| Crystal | Symmetry | Case | Functional | Remark | Electron effective mass [m0] |
|---|---|---|---|---|---|
| ordered Hf0.75Ti0.25O2 | R-3m, no. 166 | pressure: 15 GPa | r2SCAN+rVV10 | - | 2.42 |
| CaTiO3 | I4/m | on the lattice of PbTiO3 | r²SCAN | doubtful | 1.54 |
| In2ScBN4 | R3m | - | GGA-PBEsol | - | 0.15 |
| chalcopyrite copper aluminum selenide | I-42d, no. 122 | ε_[001] = -0.5%, uniaxial | GGA-PBEsol | - | 0.11 |
| ordered Hf0.5Zr0.5SnO4 | P422, no. 89 | - | GGA-PBEsol | - | 0.44 |
| anticotunnite dilithium oxide | - | biaxially strained by +3% in the (100) plane | r²SCAN | - | 0.81 |
| beta-oxygen (O) | - | biaxially strained by -2% in the (0001) plane | HSE06+D3 | - | 2.53 |
| Ba6MoWO12 | R-3 | -1% biaxial strain in the (10-10) plane | r²SCAN | doubtful | 1.61 |
| ordered MgS0.25Se0.5Te0.25 | Ama2, no. 40 | - | GGA-PBEsol | - | 0.21 |
| C14H12N2S4 | P-1 | at 2 GPa | rVV10 | doubtful | 2.12 |
| C12H14N4O2 | P21/c, no. 14 | pressure: 4.5 GPa | HLE16 | - | 3.00 |
| chalcopyrite CuGaTe2 | I-42d | +3% uniaxial strain along [100], other dimensions held | DFT-LDA | doubtful: the gap is so narrow that the bands may be inverted | 0.03 |